How well do first-principles methods describe SrEr2S4 (Pnma)?

Density: calculated: DFT (r2SCAN) 5.43 g/cm³; hybrid DFT (HSE06) 5.44 g/cm³ | measured: 5.47 g/cm³ (CaFe2O4 type, X-ray density)